Computed values

At the r2SCAN meta-GGA level, FrPbSn (space group P4/nmm) shows an electric field gradient (EFG) Vzz at francium nuclei of -2.00 ×10²¹ V/m², an electric field gradient asymmetry η at the francium nucleus of 0.00, an electric field gradient (EFG) Vzz at lead nuclei of -14.0 ×10²¹ V/m², an electric field gradient asymmetry η at the lead nucleus of 0.00, an electric field gradient (EFG) Vzz at tin nuclei of -10.4 ×10²¹ V/m² and an electric field gradient asymmetry η at the tin nucleus of 0.00.
According to r2SCAN meta-GGA, ScZr6N8 (space group Fm-3m) has an absorptive part of the interband relative permittivity at 0.5 eV of 0.92, an absorptive part of the interband relative permittivity at 0.75 eV of 0.26, an absorptive part of the interband relative permittivity at 1 eV of 0.15, an absorptive part of the interband relative permittivity at 1.25 eV of 0.12, an absorptive part of the interband relative permittivity at 1.5 eV of 0.15 and an absorptive part of the interband relative permittivity at 2 eV of 2.8.
At the HSE06 hybrid DFT level, La5CoRe3O16 (space group P-1) shows a theoretical band gap of 1.44 eV.
According to r2SCAN meta-GGA, Sc2MgHf2 (space group P-3m1) has a CIELAB lightness L* of 79, an a* of 1, a b* of -5 and a chroma (C*ab) of 5.
At the r2SCAN meta-GGA level, Fe2Co (space group Cmcm) shows a per-atom electron population of the occupied Fe(3d) states of 6.7, an occupied Fe 3d band center relative to the Fermi level of -2.92 eV, a per-atom electron population of the occupied Co(3d) states of 7.8 and an occupied Co 3d band center relative to the Fermi level of -2.79 eV.
According to r2SCAN+U, ZnNiP4O12 (space group C2/c) has a K0 of 72 GPa.
According to r2SCAN meta-GGA, CaPt6CuB2 (space group P6/mmm) has a N_3d(EF) of Ca in states/(eV·Ca atom) of 0.15, a N_5d(EF) of Pt in states/(eV·Pt atom) of 0.28, a N_3d(EF) of Cu in states/(eV·Cu atom) of 0.096 and a N_2p(EF) of B in states/(eV·B atom) of 0.16.
At the r2SCAN meta-GGA level, Sr3In4Ga2 (space group C2/m) shows a per-atom electron population of the occupied In(5s) states of 1.2, an occupied In 5s band center relative to the Fermi level of -5.83 eV, a per-atom electron population of the occupied In(5p) states of 2.5, an occupied In 5p band center relative to the Fermi level of -2.27 eV, a per-atom electron population of the occupied Ga(4s) states of 1.2 and an occupied Ga 4s band center relative to the Fermi level of -6.45 eV.
According to r2SCAN meta-GGA, La6NiSn2 (space group Fm-3m) has a theoretical band gap of 0.00 eV.
At the r2SCAN meta-GGA level, potassium strontium fluorocarbonate (space group P-6m2) shows a per-atom electron population of the occupied K(3p) states of 6.0, an occupied K 3p band centre relative to the VBM of -12.12 eV, a per-atom electron population of the occupied C(2p) states of 1.4, an occupied C 2p band centre relative to the VBM of -5.60 eV, a per-atom electron population of the occupied O(2p) states of 4.9 and an occupied O 2p band centre relative to the VBM of -2.77 eV.
At the r2SCAN+rVV10 shifted to the HSE06 gap level, C10H18N2NiO8 (space group P2_1/c) shows a refractive index extrapolated to infinite wavelength of 1.66, an ion-clamped dielectric constant of 2.76, a refractive index at 589 nm of 1.69, an optical anisotropy Δn in the long-wavelength limit of 0.174, a birefringence value (Δn) at λ = 589 nm of 0.194 and a Vd of 26.
At the r2SCAN meta-GGA level, ordered Ta1.5Nb0.5GaC (space group P3m1) shows an elastic modulus c11 of 342 GPa, an elastic modulus c12 of 109 GPa, an elastic modulus c13 of 155 GPa, an elastic modulus c33 of 321 GPa, an elastic modulus c44 of 152 GPa and an elastic modulus c14 of -0.5 GPa.
At the r2SCAN shifted to the HSE06 gap level, Li4PoO4 (space group Cmcm) shows a photon energy at which the direct absorption coefficient reaches 1 μm⁻¹ of 3.15 eV, a theoretical absorption onset energy minus bandgap of 0.07 eV, a photon energy at which the direct absorption coefficient reaches 10 μm⁻¹ of 3.47 eV, an optical absorption coefficient for vertical transitions at a wavelength of 589 nm of 0.00 per μm and a η_max of an ideal 0.5 μm thick solar cell (direct transitions only) of 3.0 %.
According to r2SCAN meta-GGA, CaYPuO6 (space group P-31c) has a magnitude of the Pu spin magnetic moment with spin-orbit coupling of 1.06 μB and a net spin magnetic moment including spin–orbit interaction of 0.95 μB per formula unit.
According to r2SCAN meta-GGA, K2Na3TlO4 (space group Pnnm) has a per-atom electron population of the occupied O(2p) states of 5.2 and an occupied O 2p band centre relative to the VBM of -0.79 eV.
At the r2SCAN+rVV10 level, C13H14FNO6 (space group P-1) shows a formation energy per atom of -0.35 eV atom⁻¹.